Relaxed structures from a DFT study of Zr on Al's site in GaAlSb2 (P-4m2)

They can include metastable forms and reference structures, such as a clean host or a free molecule. Learned potentials proposed many of the starting structures, and made any amorphous part.

A periodic cell (Al11Ga12Sb24Zr, charge +1), relaxed in r2SCAN+rVV10 with forces of up to 0.12 eV/Å left:
48
Lattice="-4.3383 -8.6766 -6.1288 4.3383 -8.6766 6.1288 -8.6766 4.3383 6.1288" pbc="T T T"
Al -6.544 -6.517 -3.061
Zr -2.171 -6.488 -3.022
Sb -2.186 -13.023 -1.546
Sb -6.516 -8.678 -1.526
Sb -6.504 -4.341 -1.545
Sb -2.173 -8.797 -1.42
Sb -2.168 -4.189 -1.408
Ga -8.674 -4.395 -0.044
Ga -4.397 -8.693 0.056
Ga -4.392 -4.319 0.053
Sb -0.098 -15.185 1.435
Sb -8.593 -2.171 1.431
Sb -4.353 -10.868 1.54
Sb -0.004 -10.864 1.537
Sb -8.659 -6.52 1.514
Sb -4.328 -6.507 1.534
Sb 0.008 -6.496 1.524
Sb -4.34 -2.149 1.546
Sb 0.002 -2.14 1.552
Al -10.826 -6.527 3.04
Al -6.524 -10.855 3.066
Al -2.178 -10.84 3.066
Al -6.502 -6.51 3.065
Al -2.155 -6.494 3.064
Al -6.495 -2.169 3.092
Al -2.169 -2.173 3.082
Sb -6.517 -13.026 4.589
Sb -6.506 -8.682 4.588
Sb -2.15 -8.668 4.582
Sb 2.148 -8.668 4.591
Sb -6.501 -4.349 4.602
Sb -2.165 -4.338 4.604
Sb -6.504 0.011 4.6
Ga -0.005 -8.68 6.134
Ga -8.688 -8.63 6.079
Ga -4.322 -8.626 6.08
Ga -4.332 -4.338 6.125
Ga -0.001 -4.337 6.125
Ga -4.34 -0.01 6.127
Ga -8.625 -4.351 6.175
Ga -8.619 0.033 6.176
Sb -4.329 -6.503 7.641
Sb -0.012 -6.508 7.636
Sb -4.341 -2.176 7.643
Al -6.499 -6.477 9.163
Al -2.168 -6.511 9.184
Al -6.501 -2.169 9.182
Ga -4.353 -4.384 12.21

A periodic cell (Al11Ga12Sb24Zr, charge -1, atomic moments summing to 1.1 μB), relaxed in r2SCAN+rVV10 with forces of up to 0.14 eV/Å left:
48
Lattice="-4.3383 -8.6766 -6.1288 4.3383 -8.6766 6.1288 -8.6766 4.3383 6.1288" pbc="T T T"
Al -6.534 -6.52 -3.094
Zr -2.209 -6.49 -3.059
Sb -2.194 -13.008 -1.567
Sb -6.472 -4.358 -1.556
Sb -6.492 -8.663 -1.513
Sb -2.159 -8.765 -1.411
Sb -2.141 -4.226 -1.402
Ga -4.333 -13.015 0.003
Ga -8.671 -8.666 -0.004
Ga -8.635 -4.351 -0.039
Ga -4.339 -4.302 0.048
Ga -4.342 -8.714 0.065
Ga 0.023 -8.706 0.053
Ga 0.04 -4.273 0.059
Sb -0.137 -15.197 1.395
Sb -8.59 -2.175 1.445
Sb 0.008 -10.885 1.536
Sb -8.674 -6.501 1.516
Sb -4.34 -6.501 1.534
Sb 0.015 -6.488 1.511
Sb -4.37 -10.882 1.568
Sb -4.338 -2.14 1.566
Sb 0.021 -2.119 1.562
Al -2.15 -6.484 3.044
Al -6.54 -10.864 3.087
Al -2.166 -10.856 3.063
Al 2.168 -10.864 3.071
Al -10.829 -6.484 3.084
Al -6.509 -6.507 3.065
Al 2.162 -6.506 3.06
Al -6.509 -2.158 3.079
Al -2.155 -2.151 3.085
Sb -6.514 -13.038 4.601
Sb -6.508 -8.675 4.591
Sb -2.14 -8.659 4.554
Sb 2.149 -8.685 4.557
Sb -6.513 -4.341 4.605
Sb -2.166 -4.332 4.603
Sb -6.51 0.014 4.607
Ga -8.708 -8.659 6.078
Ga -4.297 -8.679 6.083
Ga 0.005 -8.685 6.123
Ga -4.342 -4.348 6.128
Sb -4.356 -6.524 7.632
Sb -0.032 -6.517 7.64
Sb -4.347 -2.171 7.639
Al -2.196 -6.51 9.18
Ga -4.372 -4.371 12.207

A periodic cell (Al11Ga12Sb24Zr, charge -3), relaxed in r2SCAN+rVV10 with forces of up to 0.14 eV/Å left:
48
Lattice="-4.3383 -8.6766 -6.1288 4.3383 -8.6766 6.1288 -8.6766 4.3383 6.1288" pbc="T T T"
Al -6.545 -6.531 -3.078
Zr -2.34 -6.447 -3.137
Al -2.195 -10.775 -3.048
Sb -2.208 -12.981 -1.605
Sb -6.432 -4.358 -1.566
Sb -6.458 -8.664 -1.487
Sb -2.138 -8.657 -1.495
Sb -2.117 -4.277 -1.419
Ga -4.311 -13.026 0.02
Ga -8.658 -8.654 0.001
Ga 0.005 -8.723 0.045
Ga -8.594 -4.333 -0.016
Ga -4.254 -8.71 0.091
Ga -4.29 -4.293 0.077
Sb -0.234 -15.229 1.312
Sb -0.025 -10.912 1.516
Sb -8.707 -6.502 1.523
Sb -4.371 -6.488 1.538
Sb -0.018 -6.49 1.477
Sb -8.69 -2.176 1.506
Sb -4.395 -10.9 1.564
Sb -4.39 -2.111 1.569
Sb -0.031 -2.108 1.554
Al -2.184 -10.872 3.049
Al -2.167 -6.474 3.029
Al 2.122 -6.5 3.048
Al -6.561 -10.866 3.08
Al 2.137 -10.918 3.06
Al -6.532 -6.511 3.066
Al -6.557 -2.155 3.086
Al -2.196 -2.139 3.095
Sb -2.13 -8.659 4.513
Sb 2.136 -8.714 4.507
Sb -6.493 -13.037 4.588
Sb -6.501 -8.677 4.583
Sb -6.513 -4.345 4.603
Sb -2.156 -4.334 4.604
Sb -6.502 0.023 4.599
Ga -8.714 -8.664 6.058
Ga -4.267 -8.709 6.1
Ga 0.012 -8.678 6.11
Ga -4.339 -4.357 6.134
Ga -8.619 0.074 6.199
Sb -4.384 -6.53 7.626
Sb -0.046 -6.529 7.638
Sb -4.372 -2.168 7.63
Al -2.217 -6.502 9.168
Ga -4.371 -4.415 12.164

A periodic cell (Al11Ga12Sb24Zr, charge -3, atomic moments summing to 1 μB), relaxed in r2SCAN+rVV10 with forces of up to 0.15 eV/Å left:
48
Lattice="-4.3383 -8.6766 -6.1288 4.3383 -8.6766 6.1288 -8.6766 4.3383 6.1288" pbc="T T T"
Zr -2.626 -6.441 -3.269
Al -2.181 -10.722 -3.061
Al -6.484 -6.531 -3.032
Sb -2.196 -12.942 -1.626
Sb -6.446 -8.676 -1.461
Sb -2.136 -8.578 -1.536
Sb -6.4 -4.36 -1.525
Sb -2.101 -4.363 -1.468
Ga -4.275 -13.04 0.042
Ga -0.007 -8.707 0.028
Ga -8.645 -8.648 0.03
Ga -4.228 -8.717 0.072
Ga -4.23 -4.304 0.071
Ga 0.032 -4.274 0.074
Ga -8.556 -4.25 0.063
Sb -0.454 -15.242 1.091
Sb -0.014 -10.914 1.502
Sb -8.672 -6.482 1.55
Sb 0.026 -6.497 1.508
Sb -4.338 -10.892 1.59
Sb -4.326 -6.506 1.562
Sb -4.357 -2.13 1.598
Sb -0.012 -2.091 1.551
Sb -8.767 -2.139 1.676
Al 2.131 -10.977 3.044
Al -6.513 -10.863 3.091
Al -2.135 -10.883 3.081
Al -6.492 -6.499 3.083
Al -2.127 -6.502 3.064
Al 2.162 -6.499 3.071
Al -6.533 -2.131 3.102
Al -2.166 -2.139 3.109
Sb 2.114 -8.759 4.468
Sb -6.44 -13.029 4.613
Sb -6.45 -8.673 4.592
Sb -2.12 -8.684 4.572
Sb -6.497 -4.326 4.616
Sb -2.12 -4.339 4.617
Sb -6.492 0.028 4.64
Ga -8.68 -8.624 6.01
Ga 0.04 -8.683 6.141
Ga -4.315 -4.36 6.141
Ga -4.26 -8.747 6.17
Sb -4.364 -6.532 7.662
Sb -0.018 -6.538 7.699
Sb -4.334 -2.171 7.657
Al -2.199 -6.501 9.2
Ga -4.364 -4.463 12.083

A periodic cell (Al11Ga12Sb24Zr, charge -2, atomic moments summing to 0.7 μB), relaxed in r2SCAN+rVV10 with forces of up to 0.12 eV/Å left:
48
Lattice="-4.3383 -8.6766 -6.1288 4.3383 -8.6766 6.1288 -8.6766 4.3383 6.1288" pbc="T T T"
Al -6.543 -6.525 -3.09
Zr -2.283 -6.454 -3.062
Sb -2.192 -12.995 -1.579
Sb -6.44 -4.357 -1.568
Sb -6.469 -8.661 -1.507
Sb -2.128 -8.73 -1.465
Sb -2.114 -4.213 -1.411
Ga -4.314 -13.016 0.016
Ga -8.656 -8.661 -0.003
Ga -8.597 -4.326 -0.024
Ga -4.284 -8.705 0.064
Ga -4.303 -4.303 0.058
Sb -0.179 -15.211 1.372
Sb 0.003 -10.896 1.534
Sb -8.679 -6.5 1.518
Sb -4.343 -6.497 1.55
Sb 0.02 -6.492 1.503
Sb -8.65 -2.173 1.506
Sb -4.366 -10.878 1.572
Sb -4.356 -2.135 1.574
Sb 0.009 -2.116 1.563
Al -2.139 -6.48 3.036
Al -6.537 -10.866 3.075
Al -2.158 -10.864 3.054
Al -10.833 -6.475 3.073
Al -6.513 -6.509 3.061
Al -6.525 -2.155 3.081
Al -2.162 -2.144 3.084
Sb -2.126 -8.662 4.528
Sb 2.155 -8.689 4.539
Sb -6.487 -13.036 4.586
Sb -6.499 -8.679 4.574
Sb -6.497 -4.342 4.595
Sb -2.145 -4.329 4.595
Sb -6.498 0.02 4.599
Ga -8.694 -8.667 6.067
Ga -4.278 -8.713 6.083
Ga 0.015 -8.685 6.117
Ga -4.325 -4.358 6.124
Ga -8.642 -4.379 6.17
Ga -8.615 0.067 6.191
Sb -4.366 -6.536 7.623
Sb -0.044 -6.524 7.645
Sb -4.345 -2.175 7.631
Al -6.508 -6.527 9.185
Al -2.208 -6.505 9.171
Al -6.51 -2.16 9.182
Ga -4.348 -4.383 12.186

A periodic cell (Al11Ga12Sb24Zr, charge -2, atomic moments summing to 1.4 μB), relaxed in r2SCAN+rVV10 with forces of up to 0.12 eV/Å left:
48
Lattice="-4.3383 -8.6766 -6.1288 4.3383 -8.6766 6.1288 -8.6766 4.3383 6.1288" pbc="T T T"
Zr -2.423 -6.489 -3.214
Al -6.537 -6.53 -3.062
Al -2.146 -10.733 -3.026
Sb -2.215 -12.964 -1.604
Sb -6.471 -8.667 -1.481
Sb -6.446 -4.368 -1.527
Sb -2.101 -4.347 -1.45
Sb -2.108 -8.63 -1.444
Ga -4.32 -13.033 0.022
Ga -8.668 -8.656 0.013
Ga -8.61 -4.316 0.003
Ga -4.268 -4.3 0.042
Ga -4.275 -8.709 0.057
Ga 0.019 -8.715 0.087
Ga 0.021 -4.248 0.091
Sb -0.325 -15.204 1.23
Sb 0.006 -10.923 1.535
Sb -8.665 -6.49 1.535
Sb -4.325 -6.499 1.536
Sb 0.039 -6.483 1.51
Sb -8.639 -2.171 1.54
Sb -4.355 -10.887 1.568
Sb -4.323 -2.138 1.581
Sb 0.035 -2.07 1.573
Al -2.129 -6.494 3.046
Al -6.525 -10.864 3.088
Al -2.16 -10.882 3.072
Al 2.156 -10.942 3.074
Al -6.488 -6.497 3.074
Al 2.162 -6.502 3.076
Al -6.502 -2.146 3.091
Al -2.142 -2.134 3.096
Sb 2.132 -8.727 4.515
Sb -6.488 -13.035 4.609
Sb -6.49 -8.674 4.594
Sb -2.135 -8.675 4.561
Sb -6.517 -4.333 4.619
Sb -2.149 -4.332 4.606
Sb -6.518 0.015 4.632
Ga -8.724 -8.629 6.03
Ga -4.284 -8.716 6.115
Ga 0.017 -8.693 6.132
Ga -4.336 -4.35 6.127
Sb -4.364 -6.531 7.633
Sb -0.042 -6.534 7.663
Sb -4.343 -2.171 7.651
Al -2.21 -6.517 9.192
Ga -4.383 -4.407 12.151

A periodic cell (Al11Ga12Sb24Zr, atomic moments summing to 0.6 μB), relaxed in r2SCAN+rVV10:
48
Lattice="-4.3383 -8.6766 -6.1288 4.3383 -8.6766 6.1288 -8.6766 4.3383 6.1288" pbc="T T T"
Al -6.522 -6.522 -3.081
Zr -2.187 -6.48 -3.018
Sb -2.188 -13.007 -1.559
Sb -6.482 -4.353 -1.556
Sb -6.498 -8.669 -1.516
Sb -2.162 -8.785 -1.407
Sb -2.16 -4.192 -1.388
Ga -8.65 -4.366 -0.052
Ga -4.335 -13.012 -0.001
Ga -4.362 -8.708 0.065
Ga 0.035 -8.704 0.054
Ga -4.371 -4.304 0.06
Sb -0.096 -15.191 1.413
Sb -8.606 -2.177 1.425
Sb 0.01 -10.878 1.54
Sb -8.671 -6.506 1.507
Sb -4.338 -6.503 1.537
Sb 0.015 -6.493 1.519
Sb -4.361 -10.877 1.562
Sb -4.358 -2.141 1.569
Sb 0.005 -2.13 1.565
Al -6.536 -10.861 3.077
Al -2.166 -10.85 3.064
Al -10.827 -6.499 3.056
Al -6.512 -6.505 3.061
Al -2.151 -6.487 3.051
Al -6.528 -2.162 3.09
Al -2.171 -2.16 3.087
Sb -6.515 -13.037 4.589
Sb -6.512 -8.675 4.583
Sb -2.145 -8.662 4.564
Sb 2.154 -8.679 4.576
Sb -6.513 -4.345 4.604
Sb -2.166 -4.335 4.603
Sb -6.516 0.013 4.605
Ga -4.312 -8.665 6.073
Ga 0 -8.687 6.126
Ga -8.698 -8.649 6.077
Ga -4.339 -4.346 6.124
Ga -4.34 0 6.121
Ga -8.633 0.051 6.187
Sb -4.336 -6.522 7.63
Sb -0.011 -6.515 7.634
Sb -4.344 -2.175 7.637
Al -6.496 -6.503 9.177
Al -2.175 -6.514 9.176
Al -6.505 -2.166 9.186
Ga -4.358 -4.375 12.211

A periodic cell (Al11Ga12Sb24Zr, charge +1), relaxed in r2SCAN+rVV10 with forces of up to 0.19 eV/Å left:
48
Lattice="-4.3383 -8.6766 -6.1288 4.3383 -8.6766 6.1288 -8.6766 4.3383 6.1288" pbc="T T T"
Al -6.494 -6.532 -3.051
Sb -2.147 -13.03 -1.506
Sb -6.523 -8.683 -1.506
Sb -6.482 -4.354 -1.545
Sb -2.197 -8.815 -1.381
Sb -2.177 -4.19 -1.393
Ga -8.668 -4.395 -0.073
Ga -4.314 -13.024 0.027
Ga -4.42 -8.699 0.087
Ga 0.042 -8.7 0.075
Ga -4.395 -4.328 0.077
Sb -8.566 -2.167 1.369
Sb -0.008 -15.196 1.488
Sb -8.673 -6.509 1.505
Sb 0.024 -6.495 1.541
Sb -4.344 -10.875 1.566
Sb 0.03 -10.864 1.574
Sb -4.329 -6.511 1.555
Sb -4.32 -2.153 1.561
Sb 0.032 -2.152 1.577
Al -6.532 -10.853 3.061
Al -2.159 -10.841 3.082
Al -10.808 -6.535 3.08
Al -6.52 -6.504 3.061
Al -2.143 -6.483 3.069
Zr -10.745 -2.169 3.143
Al -6.496 -2.165 3.07
Al -2.146 -2.173 3.096
Sb -6.509 -13.027 4.572
Sb -6.498 -8.678 4.58
Sb -2.121 -8.656 4.578
Sb 2.191 -8.67 4.613
Sb -6.524 -4.341 4.594
Sb -2.142 -4.336 4.619
Sb -6.524 0.013 4.579
Ga 0.021 -8.688 6.134
Ga -8.641 -8.638 6.124
Ga -4.305 -8.615 6.054
Ga -4.34 -4.321 6.102
Ga -4.373 -0.001 6.124
Ga -8.644 4.29 6.117
Ga -8.623 0.032 6.183
Sb -4.314 -6.494 7.618
Sb 0.029 -6.526 7.647
Sb -4.35 -2.169 7.634
Al -6.456 -6.479 9.186
Al -2.153 -6.51 9.162
Al -6.486 -2.168 9.209

A periodic cell (Al23Ga24Sb48Zr, charge -1, atomic moments summing to 1.1 μB), relaxed in r2SCAN+rVV10:
96
Lattice="8.6766 0 -12.2576 4.3383 13.0149 -6.1288 8.6766 4.3383 12.2576" pbc="T T T"
Al 10.871 10.848 -15.314
Sb 10.856 8.677 -13.774
Sb 10.86 13.02 -13.78
Sb 15.186 12.908 -13.707
Ga 8.686 8.671 -12.251
Ga 8.694 13.017 -12.261
Ga 13.019 8.668 -12.239
Ga 13.016 12.988 -12.224
Sb 8.563 2.176 -10.82
Sb 8.69 6.51 -10.726
Sb 13.008 6.497 -10.728
Sb 8.678 10.847 -10.737
Sb 13.009 10.824 -10.707
Sb 17.347 15.181 -10.748
Zr 10.839 2.181 -9.191
Al 6.522 6.509 -9.186
Al 10.85 6.547 -9.167
Al 6.514 10.85 -9.188
Al 10.846 10.847 -9.192
Al 15.188 10.844 -9.179
Sb 6.517 4.337 -7.652
Sb 10.867 13.014 -7.681
Sb 10.849 4.454 -7.564
Sb 6.518 8.679 -7.646
Sb 10.845 8.711 -7.637
Sb 15.186 8.676 -7.637
Sb 6.513 13.014 -7.648
Sb 15.195 13.023 -7.65
Ga 8.712 13.013 -6.154
Ga 4.356 4.334 -6.126
Ga 8.67 4.377 -6.092
Ga 13.024 4.38 -6.088
Ga 4.352 8.682 -6.118
Ga 8.683 8.685 -6.114
Ga 13.015 8.683 -6.115
Ga 13.018 13.033 -6.138
Ga 17.366 13.018 -6.127
Sb 4.35 2.168 -4.603
Sb 8.685 2.175 -4.609
Sb 4.343 6.506 -4.605
Sb 8.667 6.538 -4.573
Sb 13.039 6.537 -4.562
Sb 4.355 10.85 -4.604
Sb 8.678 10.855 -4.602
Sb 13.003 10.867 -4.615
Sb 17.359 10.852 -4.6
Sb 13.059 15.19 -4.595
Sb 17.383 15.187 -4.6
Al 2.183 2.169 -3.056
Al 6.524 2.173 -3.071
Al 10.851 2.176 -3.067
Al 2.177 6.506 -3.058
Al 6.507 6.514 -3.055
Al 10.843 10.857 -3.059
Al 15.17 10.876 -3.085
Al 10.888 15.189 -3.067
Al 15.219 15.193 -3.057
Al 10.849 6.52 -3.049
Al 15.203 6.527 -3.036
Al 6.515 10.81 -3.045
Sb 15.168 4.317 -1.553
Sb 2.173 4.341 -1.52
Sb 6.534 4.347 -1.546
Sb 10.852 4.343 -1.518
Sb 6.505 8.654 -1.505
Sb 10.843 8.69 -1.51
Sb 15.165 8.721 -1.542
Sb 10.848 13.02 -1.513
Sb 15.192 13.024 -1.517
Ga 4.373 4.341 -0.026
Ga 8.682 4.339 0.005
Ga 13.023 4.341 0.003
Ga 17.326 4.329 -0.03
Ga 8.675 8.68 0.018
Ga 13.014 8.679 0.011
Ga 17.327 8.7 -0.029
Ga 8.682 12.979 0.028
Ga 13.018 13.012 0.001
Sb 4.454 2.17 1.456
Sb 8.658 6.506 1.532
Sb 12.974 6.508 1.533
Sb 13.026 10.848 1.535
Sb 13.019 15.178 1.528
Sb 8.701 10.829 1.568
Al 10.83 15.168 3.043
Al 6.494 6.507 3.075
Al 10.817 6.507 3.076
Al 15.151 6.509 3.05
Al 10.868 10.835 3.093
Sb 6.507 4.341 4.618
Sb 10.85 4.342 4.62
Sb 10.854 8.669 4.628
Sb 10.862 13.017 4.613
Ga 8.674 4.337 6.138
Ga 8.679 8.675 6.145
Sb 8.686 6.506 7.667

A periodic cell (Al23Ga24Sb48Zr, atomic moments summing to 0.6 μB), relaxed in r2SCAN+rVV10:
96
Lattice="8.6766 0 -12.2576 4.3383 13.0149 -6.1288 8.6766 4.3383 12.2576" pbc="T T T"
Al 10.858 10.842 -15.317
Sb 10.854 8.674 -13.775
Sb 10.859 13.011 -13.778
Sb 15.188 12.913 -13.677
Ga 8.684 8.671 -12.254
Ga 8.687 13.012 -12.261
Ga 13.017 8.671 -12.245
Ga 12.994 12.991 -12.204
Sb 8.574 2.172 -10.836
Sb 8.684 6.504 -10.731
Sb 13.017 6.5 -10.728
Sb 8.679 10.842 -10.739
Sb 13.012 10.82 -10.703
Sb 17.354 15.177 -10.722
Zr 10.841 2.173 -9.187
Al 6.517 6.509 -9.187
Al 10.849 6.531 -9.187
Al 6.511 10.839 -9.198
Al 10.841 10.832 -9.192
Al 15.186 10.843 -9.169
Sb 6.515 13.008 -7.663
Sb 10.869 13.005 -7.679
Sb 6.518 4.34 -7.647
Sb 6.515 8.677 -7.646
Sb 10.846 8.686 -7.637
Sb 15.186 8.672 -7.635
Sb 15.19 13.019 -7.64
Sb 10.854 4.444 -7.544
Ga 8.707 12.989 -6.169
Ga 4.351 4.333 -6.122
Ga 8.657 4.369 -6.077
Ga 13.046 4.367 -6.067
Ga 4.348 8.678 -6.121
Ga 8.679 8.677 -6.118
Ga 13.016 8.677 -6.116
Ga 13.015 13.024 -6.128
Ga 17.361 13.015 -6.122
Sb 4.346 2.164 -4.606
Sb 8.679 2.173 -4.59
Sb 4.344 6.507 -4.606
Sb 8.671 6.535 -4.569
Sb 13.028 6.533 -4.561
Sb 4.345 10.85 -4.607
Sb 8.681 10.849 -4.603
Sb 17.356 10.848 -4.602
Sb 13.005 10.858 -4.612
Sb 13.032 15.185 -4.593
Sb 17.366 15.181 -4.597
Al 2.179 2.167 -3.066
Al 6.509 2.171 -3.065
Al 10.849 2.172 -3.051
Al 2.175 6.512 -3.067
Al 6.503 6.525 -3.055
Al 6.511 10.827 -3.064
Al 10.846 10.847 -3.058
Al 15.174 10.869 -3.082
Al 15.2 15.187 -3.055
Al 10.846 6.514 -3.038
Al 15.201 6.52 -3.045
Al 10.868 15.184 -3.049
Sb 15.164 4.321 -1.55
Sb 2.174 4.343 -1.534
Sb 10.849 4.339 -1.507
Sb 6.532 4.351 -1.545
Sb 6.507 8.676 -1.506
Sb 10.845 8.685 -1.505
Sb 15.164 8.709 -1.545
Sb 10.845 13.011 -1.512
Sb 15.19 13.017 -1.518
Ga 8.677 4.338 0.012
Ga 13.021 4.335 0.011
Ga 4.365 4.361 -0.039
Ga 8.677 8.679 0.02
Ga 13.018 8.677 0.014
Ga 17.332 8.71 -0.046
Ga 13.019 13.009 0.002
Ga 8.705 12.982 0.054
Sb 4.442 2.168 1.435
Sb 8.669 6.505 1.534
Sb 13 6.505 1.535
Sb 13.023 10.846 1.534
Sb 13.016 15.176 1.523
Sb 8.696 10.824 1.574
Al 6.504 6.507 3.075
Al 10.835 6.506 3.075
Al 15.167 6.507 3.072
Al 10.869 10.834 3.094
Al 10.845 15.164 3.058
Sb 6.506 4.341 4.618
Sb 10.849 4.339 4.615
Sb 10.855 8.667 4.626
Sb 10.855 13.011 4.618
Ga 8.678 4.334 6.135
Ga 8.681 8.674 6.142
Ga 12.994 17.327 6.081
Sb 8.682 6.503 7.66

A periodic cell (Al23Ga24Sb48Zr, charge +1), relaxed in r2SCAN+rVV10:
96
Lattice="8.6766 0 -12.2576 4.3383 13.0149 -6.1288 8.6766 4.3383 12.2576" pbc="T T T"
Sb 10.842 8.669 -13.779
Sb 10.827 13.004 -13.779
Sb 15.174 12.897 -13.668
Ga 13.006 8.679 -12.259
Ga 12.944 13.003 -12.204
Sb 8.588 2.172 -10.814
Sb 8.678 6.523 -10.723
Sb 13.021 6.517 -10.727
Sb 8.673 10.844 -10.735
Sb 13.01 10.831 -10.711
Sb 17.35 15.192 -10.713
Zr 10.862 2.152 -9.181
Al 10.849 6.547 -9.198
Al 10.834 10.836 -9.193
Al 15.183 10.843 -9.176
Al 15.182 15.182 -9.174
Sb 6.499 4.345 -7.655
Sb 6.51 13.005 -7.667
Sb 10.87 13.006 -7.664
Sb 10.848 4.432 -7.554
Sb 6.504 8.678 -7.647
Sb 10.847 8.688 -7.63
Sb 15.182 8.675 -7.64
Sb 15.186 13.015 -7.641
Ga 8.695 12.958 -6.179
Ga 4.336 4.334 -6.125
Ga 8.617 4.357 -6.077
Ga 13.068 4.36 -6.07
Ga 4.338 8.669 -6.13
Ga 8.669 8.676 -6.128
Ga 13.02 8.68 -6.115
Ga 13.022 13.01 -6.119
Ga 17.355 13.012 -6.124
Sb 4.337 2.17 -4.607
Sb 8.675 2.176 -4.587
Sb 4.337 6.508 -4.607
Sb 8.675 6.531 -4.581
Sb 13.022 6.535 -4.565
Sb 4.335 10.836 -4.595
Sb 8.682 10.844 -4.596
Sb 17.349 10.849 -4.606
Sb 13.015 10.851 -4.596
Sb 13.03 15.185 -4.601
Sb 17.353 15.182 -4.601
Al 6.494 2.166 -3.061
Al 6.496 6.513 -3.062
Al 6.507 10.796 -3.069
Al 10.851 10.835 -3.059
Al 15.187 10.85 -3.066
Al 15.193 15.178 -3.056
Al 19.517 15.17 -3.062
Al 10.845 6.504 -3.043
Al 15.201 6.51 -3.045
Al 10.878 15.179 -3.049
Sb 2.166 4.337 -1.54
Sb 6.529 4.344 -1.532
Sb 10.848 4.337 -1.507
Sb 15.172 4.332 -1.522
Sb 6.508 8.658 -1.501
Sb 10.848 8.677 -1.509
Sb 15.172 8.688 -1.52
Sb 10.845 13.005 -1.52
Sb 15.181 13.012 -1.518
Ga 4.348 4.397 -0.052
Ga 8.682 4.338 0.013
Ga 13.016 4.333 0.015
Ga 8.682 8.672 0.011
Ga 13.016 8.678 0.014
Ga 17.349 8.732 -0.032
Ga 13.016 13.011 0.002
Ga 17.352 13.015 -0.005
Ga 17.335 17.348 0.004
Ga 8.725 12.997 0.057
Sb 4.443 2.174 1.416
Sb 8.679 6.511 1.532
Sb 13.004 6.511 1.528
Sb 13.015 10.851 1.529
Sb 13.006 15.185 1.519
Sb 8.686 10.829 1.558
Al 6.515 6.511 3.069
Al 10.845 6.505 3.074
Al 15.154 6.502 3.084
Al 10.862 10.839 3.083
Al 15.182 10.851 3.065
Al 10.851 15.174 3.071
Al 15.177 15.168 3.051
Sb 6.509 4.343 4.608
Sb 10.839 4.337 4.607
Sb 10.845 8.672 4.617
Sb 10.844 13.014 4.615
Ga 8.678 4.336 6.132
Ga 8.677 8.674 6.133
Ga 13.012 17.297 6.095
Sb 8.672 6.51 7.654
Al 10.843 6.499 9.181
Al 10.842 10.848 9.18

A periodic cell (Al11Ga12Sb24Zr, charge +1), relaxed in HSE06:
48
Lattice="-4.3383 -8.6766 -6.1288 4.3383 -8.6766 6.1288 -8.6766 4.3383 6.1288" pbc="T T T"
Al -6.54 -6.518 -3.063
Zr -2.168 -6.493 -3.024
Sb -6.506 -4.344 -1.551
Sb -2.181 -13.016 -1.545
Sb -6.513 -8.677 -1.531
Sb -2.174 -8.784 -1.438
Sb -2.164 -4.207 -1.423
Ga -8.675 -4.389 -0.042
Ga -4.391 -4.319 0.048
Ga -4.395 -8.694 0.053
Sb -8.6 -2.171 1.445
Sb -0.083 -15.189 1.452
Sb -4.35 -10.869 1.545
Sb -0.004 -10.857 1.538
Sb -8.658 -6.517 1.518
Sb -4.33 -6.506 1.533
Sb 0.01 -6.499 1.531
Sb -4.339 -2.152 1.552
Sb 0.002 -2.139 1.552
Al -10.827 -6.523 3.039
Al -6.523 -10.855 3.064
Al -2.177 -10.838 3.069
Al -6.5 -6.509 3.065
Al -2.156 -6.495 3.062
Al -6.497 -2.168 3.093
Al -2.167 -2.173 3.083
Sb -6.515 -13.023 4.586
Sb -6.512 -8.683 4.582
Sb -2.151 -8.665 4.582
Sb 2.147 -8.671 4.583
Sb -6.503 -4.347 4.599
Sb -2.17 -4.341 4.599
Sb -6.507 0.01 4.597
Ga -0.005 -8.679 6.136
Ga -8.686 -8.634 6.087
Ga -4.329 -8.634 6.079
Ga -4.335 -4.337 6.127
Ga -0.004 -4.336 6.125
Ga -4.341 -0.007 6.127
Ga -8.631 -4.345 6.17
Ga -8.621 0.028 6.177
Sb -4.328 -6.51 7.642
Sb -0.013 -6.506 7.641
Sb -4.342 -2.172 7.646
Al -6.499 -6.483 9.162
Al -2.169 -6.509 9.185
Al -6.499 -2.165 9.187
Ga -4.353 -4.381 12.21

A periodic cell (Al11Ga12Sb24Zr, charge -1, net moment 2 μB), relaxed in HSE06:
48
Lattice="-4.3383 -8.6766 -6.1288 4.3383 -8.6766 6.1288 -8.6766 4.3383 6.1288" pbc="T T T"
Al -6.53 -6.524 -3.101
Zr -2.202 -6.489 -3.064
Sb -2.192 -13.007 -1.57
Sb -6.472 -4.365 -1.562
Sb -6.488 -8.662 -1.516
Sb -2.161 -8.754 -1.425
Sb -2.142 -4.235 -1.414
Ga -0.036 -13.009 -0.043
Ga -8.675 -8.665 -0.007
Ga 0.012 -8.716 0.048
Ga -8.632 -4.346 -0.036
Ga -4.336 -4.299 0.042
Ga -4.334 -8.711 0.059
Ga 0.027 -4.272 0.059
Sb -0.121 -15.201 1.413
Sb 0.011 -10.89 1.544
Sb -8.67 -6.501 1.523
Sb -4.338 -6.497 1.533
Sb 0.016 -6.495 1.506
Sb -8.59 -2.173 1.451
Sb -4.366 -10.881 1.568
Sb -4.329 -2.142 1.572
Sb 0.027 -2.113 1.564
Al -2.146 -6.484 3.04
Al -6.537 -10.867 3.086
Al -2.164 -10.856 3.066
Al 2.168 -10.866 3.077
Al -10.827 -6.481 3.088
Al -6.505 -6.506 3.068
Al 2.16 -6.504 3.06
Al -6.505 -2.154 3.072
Al -2.147 -2.152 3.086
Sb -6.512 -13.034 4.604
Sb -6.514 -8.68 4.589
Sb -2.142 -8.655 4.552
Sb 2.144 -8.684 4.552
Sb -6.519 -4.334 4.6
Sb -2.172 -4.335 4.6
Sb -6.521 0.012 4.607
Ga -4.302 -8.683 6.085
Ga 0.002 -8.683 6.125
Ga 4.299 -8.7 6.08
Ga -4.349 -4.348 6.129
Ga 0.002 -4.342 6.131
Sb -4.355 -6.527 7.638
Sb -0.038 -6.516 7.649
Sb -4.348 -2.167 7.644
Al -2.198 -6.509 9.187
